Calculated properties

With r2SCAN meta-GGA, we obtain for substitutional Al at a Si site of the coincidence interface joining Si-terminated NiSi2(111) to Ti-terminated TiN(111) (0.88 nm² of interface per solute atom, surface cell ratio 7:12, relative rotation 10.9°, residual TiN strain -2.8% / -2.8%) (remark: not checked against measurements; an idealized interface, with no sites tried inside the TiN; the conductor would break within itself first) a ΔEFS of a substitutional solute, bulk NiSi2 site to NiSi2 fracture surface (negative if bound) of 0.34 eV.
Calculations on the reaction N-SiH(NMe2)2* + N → N-SiH(NMe2)(NMeCH2)* + NH (hydrogen abstraction by a radical; following N-H* + SiH(NMe2)3 → N-SiH(NMe2)2* + HNMe2; the grafted Si is bonded to one NH of the surface) on β-Si3N4(0001) with 6.0 NH2 and 6.0 NH per nm² (1.50 nm² cell) with transition-state theory on rev-vdW-DF2//r2SCAN+rVV10 (remark: not checked against measurements; the products lie above the transition state) yield a log10 of the number of barrier crossings per second per free site from the gas at 1 Torr and 100 °C of 4.5, a log10 of the number of barrier crossings per second per free site from the gas at 1 Torr and 200 °C of 4.6, a log10 of the number of barrier crossings per second per free site from the gas at 1 Torr and 300 °C of 4.6, a log10 of the number of barrier crossings per second per free site from the gas at 1 Torr and 400 °C of 4.7, a log10 of the rate constant (s⁻¹) for reaction from the adsorbed state at 100 °C of 9.5 and a log10 of the rate constant (s⁻¹) for reaction from the adsorbed state at 200 °C of 10.3.
With TASK on r2SCAN geometries, we obtain for heavily P-doped In2O3 (Ia-3) with 3.12% substitution on the In sublattice (9.5×10²⁰ cm⁻³) (r2SCAN cell dimensions of the dopant-free crystal, periodic neutral dopants on 6-coordinate sites with O ligands, local point group 2, spin-orbit effects excluded) (remark: not checked against measurements) an electron Fermi energy (EF − Ec) with the donors replaced by host atoms and their electrons compensated by jellium of 1.612 eV.
Calculations on a Ga atom (bonded to 4 O at 1.80 to 1.88 Å) (the lower in coupling of 2 such) in amorphous InGaO_x (In/Ga = 1/5) (defect-free quenched configuration #7) with LAK on r2SCAN geometries (remark: such values missed their lab check; a learned potential made the glass) yield a gallium-71 quadrupolar coupling C_Q of -20.2 MHz.
Calculations on an F atom (bonded to W; one of 6 alike) of intact adsorbed WF6 on NH2/H-terminated AlN(10-10) (one NH2 on each top-layer Al, one H on each top-layer N) (areal coverage of 1.08 per square nanometer) with PBEsol ΔSCF on r2SCAN+rVV10 geometries (remark: not checked against measurements; at best metastable, as a reacted form is lower; a bond of the surface opens) yield a ΔBE(F 1s) vs. F bonded to W in WF6(g) of -4.97 eV.
Calculations on SiClF2* ⟶ SiClF* + F* on the Si-terminated ZrSi2(021) surface (c < a < b) with r2SCAN+rVV10//rev-vdW-DF2 (remark: the same calculation in rev-vdW-DF2 missed its lab check) yield an energy barrier for the surface reaction from the adsorbed initial state of 1.12 eV.
Calculations on Ca on Ga's site next to Zr on Ga's site in β-Ga2O3 (space group C2/m) (charge +1, spin 1/2, on the Ga site with 6 O at a mean 2.00 Å and the Ga site with 6 O at a mean 2.00 Å, about C1 symmetry, nucleus: O with 3 Ga at 1.86 to 1.95 Å, 2.74 Å from the atom with the most spin) with PBEsol on HSE06 geometries yield an isotropic hyperfine parameter a for ¹⁷O of -5.87 MHz, an anisotropic ¹⁷O hyperfine coupling constant b (A∥ = a + 2b) of -11.5 MHz, a CQ(¹⁷O) of 5.91 MHz and a spin-up minus spin-down electron count in the atom's Voronoi cell of 0.071 electrons.
With HSE06 hybrid DFT, we obtain for a Sc-on-Hf substitution next to a Ta-on-Hf substitution (Sc_Hf–Ta_Hf) in orthorhombic hafnia (space group Pca2_1) (charge -1, spin 1/2, about C1 symmetry, nucleus: Ta with 7 O at 1.98 to 2.33 Å, part of the defect and with the most spin) (remark: transition-metal guests' couplings missed their lab check; much of the isotropic part may be the PAW potential's error; the PAW potential made test molecules' isotropic parts too large; the electron may be partly the host's own; the orbital term is left out, and may be large; the isotropic part lacks core polarization; in a test radical the isotropic part was over 25% off the all-electron value) a Fermi contact term of the ¹⁸¹Ta hyperfine coupling of -466 MHz.
Calculations on vacancy-mediated migration of Mo in hexagonal niobium diboride (space group P6/mmm) (substituting for Nb, as a complex with a vacant Nb site) with optB86b-vdW on r2SCAN geometries (remark: the same calculation in r2SCAN missed its lab check) yield an activation energy of diffusion at a fixed vacancy concentration of 5.50 eV.
With r2SCAN with half a core hole, we obtain for an O atom (neighbours Ga at 1.85 Å (which has 4 O), Ga at 1.86 Å (4 O), Ga at 1.98 Å (4 O)) in amorphous GaZnO_x (Ga/Zn = 2/1) (pristine structure from quench run 7, 1 eV line broadening, absolute energy scale set by the measured peak of ZnO) (remark: such values missed their lab check; a learned potential made the glass) an O K-edge XANES onset energy at σ = 0.25 Mb of 532.90 eV, a spectral centroid Ec of the oxygen K-edge absorption in the range 528 to 548 eV of 539.22 eV, a position of the 1st of 2 absorption peaks at the O K edge of 536.2 eV and an O K-edge photoabsorption peak location (no. 2 of 2) of 538.8 eV.
With r2SCAN-D4/SMD//B3LYP-D4, we obtain for the aqueous cleavage of the Al-N bond of Al(OH)2(H2O)-NHAl(OH)2(H2O) (a cluster model of AlN) by NH2OH (by its O) (3 further explicit waters, etchant at 1 mol/L, a path on which the metal first binds the new group) (remark: this method missed its lab check; the metal has fewer neighbors than in many solids, so may react far more easily than its film; the metal may hold too few waters; ωB97M-V's barriers on metals are below measured ones; forms with a further bridge, which can be much lower, were left out) a base-10 logarithm of the per-bond Eyring rate in s⁻¹ at 25 °C and an etchant concentration of 1 mol L⁻¹ of 2.2.
With CCSD(T)//ωB97X-D3(BJ), we obtain for gaseous CoI(CO)3 (name: tricarbonyliodocobalt) (remark: not checked against measurements; a large triples correction; a ground state's spin is unsure; spin-contaminated) an EA_adiab of 2.39 eV.
With rev-vdW-DF2, we obtain for an ordered monolayer of the carboxylic acid C19H38O2 (R-COOH → RCOO* + H*, R = octadecyl, H* on a surface anion) on bare tetragonal SrTiO3(001), SrO-ended (4.95 molecules/nm², 3 per cell) (remark: this kind of calculation missed its lab check; such tilts were far too large) a mean θ_tilt (tail axis to surface normal) of 32 degrees.
Calculations on a free-standing (101) film of 5 cation layers cut from tetragonal (P42/nmc) Hf0.5Zr0.5O2 (indexed on a 3.6 × 3.6 × 5.2 Å cell, Hf and Zr in alternate planes, 1×2 cell, bare) with r2SCAN on r2SCAN+rVV10 geometries (remark: not checked against measurements; it may have no barrier to the lower form; only metastable) yield a specific surface energy (mean of both faces) of 1.25 J/m2, an energy with respect to the bulk monoclinic (P21/c) phase of 465.3 meV per cation and an unsigned vacuum potential jump ΔV_vac between opposite faces of 0.04 eV.
With LAK on r2SCAN geometries, we obtain for an O atom (bonded to 3 Ga; 2.75 Å from the defect) at an O vacancy with one H 2.2 Å away (charge -1; as H on metal; the missing O was bonded to 2 Ga and 1 Zn; the metals nearest to the vacant site are Ga at 1.6 Å, Ga at 1.7 Å, Zn at 2.4 Å, Ga at 3.0 Å and Ga at 3.1 Å) in amorphous Ga-Zn oxide (Ga:Zn = 5:1) (remark: such values missed their lab check; a learned potential made the glass; metals trap two of the electrons) a ¹⁷O quadrupole coupling C_Q (eQV_zz/h) of 5.61 MHz.
Calculations on the band of the bend of SiH bonded to C and two Si (mixed with the antisymmetric Si-C stretch of C bonded to four Si; skeletal bend at C bonded to four Si; the lower in wavenumber of 2 such; one mode per cell) at the reacting site after the step SiH2Cl2(g) → SiHCl2* + H* (at the two atoms of one dimer (bare Si and bare C)) on bare Si(001)-2×1 (lateral cell size 2.4 nm²) with r2SCAN+rVV10 (remark: not checked against measurements; the product may have lower forms; less sure, as it couples to atoms that were held) yield an IIR per cell (E ⊥ surface) of 0.0 km/mol.
Calculations on the ligand transfer F* + AlCl3 → Cl* + AlFCl2, which hands Cl to the added Al atom (originally bonded to 5 F) on α-AlF3(01-12) with a single AlF3 ad-unit (lateral cell area of 1.92 nm²) with ωB97M-V//r2SCAN+rVV10 (remark: r2SCAN+rVV10 missed its lab check on barriers; a higher saddle may lie on the way; a lower path may exist; the barrier may be largely the molecule's release from another site) yield a reaction barrier with respect to the adsorbed reactant of 1.93 eV, a saddle-point energy relative to the separated reactants of -0.53 eV and a backward barrier from the adsorbed product state of 0.95 eV.
With DFT (PBEsol), we obtain for tetragonal (P42/nmc) Hf0.5Zr0.5O2 with Ga on 9.38% of the cation sites and P on 9.38% of the cation sites (stress-free, one quasi-random Hf13Zr13Ga3P3O64 cell) (remark: not checked against measurements; the tetragonal cell is distorted, and is tetragonal only on average) an ε∞ (mean) of 5.05.
Calculations on the reaction MoH2(EtCp)2* → MoH(EtCp)2* + H* on Mo(110) precovered with 9.1 CO per nm² (1.75 nm² cell) with rev-vdW-DF2 yield a d(Mo–H) at the transition state for the bond being cleaved of 2.70 Å, an imaginary frequency of the transition state (magnitude, rigid slab) of 292 1/cm, a Q_ads^TS (Bader, net) of -0.52 e and a zero-point vibrational energy correction to the forward reaction barrier of -0.05 eV.
With PW6B95-D3(BJ)//ωB97X-D3(BJ), we obtain for the gas-phase formation of WO(CH3)Cl3 and Ga(CH3)2Cl from WOCl4 and Ga(CH3)3 via ligand exchange (remark: not checked against measurements; one step's saddle wasn't found in DFT) an enthalpy change at 298 K from the separated reactants to the singlet activated complex of step 2 of 2 of -5.0 kJ/mol.
Calculations on a P vacancy next to the H interstitial (V_P–H_i) in zincblende gallium(III) phosphide (space group F-43m) (charge 0, C2v symmetry, local vibrational mode: the 2nd highest of 3, a bend or wag of H across its bonds to Ga and Ga) with PBEsol at r2SCAN's lattice (remark: the cell may be too small; may depend on the cell's size and k-points) yield a harmonic vibrational wavenumber of 710 1/cm.
Calculations on Mn5 cluster adsorbed on clean RuAl(110) (unreacted with the surface) with DFT (PBEsol) (remark: the same calculation in r2SCAN+rVV10 missed its lab check) yield a ΔE(upright or heaped − flat-lying) of 1.88 eV.
Calculations on the bond-breaking step CH3CH2OH* → CH3CHOH* + hydrogen adatom on ruthenium (0001) with a preadsorbed CO density of 9.8 nm⁻² (simulation cell of 1.02 nm² in the surface plane) with RPBE//rev-vdW-DF2 (remark: the barrier may be too high, as the path starts above the reactants' lowest state; it binds differently on the clean surface) yield a ΔETS relative to the clean surface (gas-phase reference for both) of 1.16 eV.
With r2SCAN meta-GGA, we obtain for an O atom (bonded to 1 In and 2 Ga; 3.66 Å from the defect) at interstitial H (charge +1; as a hydroxyl; nearest metals Zn at 2.4 Å, Zn at 2.4 Å, In at 2.6 Å, Ga at 2.7 Å and In at 2.9 Å) in amorphous mixed oxide of indium, gallium and zinc in the atomic proportions 5:1:6 (remark: such values missed their lab check; a learned potential made the glass) a ¹⁷O quadrupole coupling C_Q (eQV_zz/h) of 5.50 MHz and a quadrupolar asymmetry of 0.26.